Computed values

Task: estimate the RPBE result for copper at the Σ5 (210)[001] symmetric tilt grain boundary in fcc rhodium (0.81 nm² per solute atom) (remark: the same calculation in r2SCAN missed its lab check).
Answer: segregation energy at the most stable site, relative to a substitutional site in bulk Rh (negative = favorable segregation) -0.20 eV